Q: What does HSE06 give for a neutral Se vacancy (next to 3 Sn) in a sheet of TaSn2Se6 (27-atom cell)?
A: The work function Φ is 5.31 eV.

Task: estimate the GGA-PBEsol result for Fe on the Co site (FeCo) (next to 6 Al, 2 Co and 4 Ta) in Ta2Co3Al3 (No. 115) (1 in 12) (remark: doubtful).
Answer: unit-cell edge length a 3.736 Å, unit-cell edge length c 7.739 Å, average distance from the impurity site to the 12 nearest atoms 2.688 Å and change in average atomic volume 0.375 %

Q: What does PBEsol+DMFT give for Mn on the In site (MnIn) in zinc-blende indium monoarsenide (No. 216) (25% Mn)?
A: The largest persistent d-electron local moment in the paramagnet is 4.425 Bohr magnetons and the largest instantaneous d-shell moment m_inst is 4.504 Bohr magnetons.

Task: estimate the GGA-PBEsol result for CrMoC (Ima2).
Answer: mean density of states in a window of roughly ±0.4 eV centred on EF 0.798 states/eV per atom and excess enthalpy over a mechanical mixture of I4/mcm Cr2C and I4/mcm Mo2C 66.91 meV atom⁻¹

Task: estimate the GGA-PBEsol result for Fe3Co5Pt (No. 44).
Answer: D_calc 10.75 g/cm3, mean NN distance 2.453 Å, unit-cell edge length a 3.528 Å, unit-cell parameter b 7.583 Å, unit-cell edge length c 7.593 Å and average distance from Co to its 12 nearest neighbors 2.510 Å

Task: estimate the LDA result for a Ba2AgO4(001) slab (No. 139) (6.4 Å film).
Answer: theoretical E_gap 0.00 eV

Q: What does LDA give for Zn substituting for Al in In3Al2P5 (C2/m) (1 in 6) (remark: doubtful: it includes the strain energy of another functional's geometry)?
A: The energy of substitution is 1.10 eV.

Task: estimate the HSE06+D3(BJ) result for 2H-niobium(IV) selenide (No. 194).
Answer: mean density of states in a window of roughly ±0.4 eV centred on EF 0.605 states/eV per atom

Task: estimate the SG4 result for Y2Fe2CSi2 (No. 12).
Answer: mean density of states in a window of roughly ±0.4 eV centred on EF 0.490 states/eV per atom

Task: estimate the SevenNet-0 (machine-learned potential) result for the (100) surface of Sr2CeO4 (distrontium cerium oxide) (No. 55) (12.1 Å film).
Answer: specific surface energy 0.96 J/m^2

Q: What does r²SCAN give for BaNi2SnSb (No. 129)?
A: The mean density of states in a window of roughly ±0.4 eV centred on EF is 0.666 states/eV per atom.

Q: What does rev-vdW-DF2 give for the (010) surface of CuAl2Se3I (Cm) (9.7 Å film)?
A: The electron affinity χ is 4.23 eV.

Task: estimate the r²SCAN50 result for a neutral Ti vacancy in Ti2Cl3Br3 (P-62m) (24-atom cell).
Answer: theoretical HOMO-LUMO energy gap ΔEHL 3.427 eV

Task: estimate the LDA result for Al4AsPSb2 (P2/m).
Answer: mean density of states in a window of roughly ±0.4 eV centred on EF 0.354 states/eV per atom

Q: What does r²SCAN give for the (110) surface of RuNi3Al4 (P4/mmm) (6.2 Å film)?
A: The work function Φ is 4.81 eV.

Task: estimate the LDA result for a La2SbSe(11-20) slab (No. 166) (11.1 Å film) (remark: doubtful: it includes the strain energy of another functional's geometry).
Answer: specific surface energy 1.05 J/m^2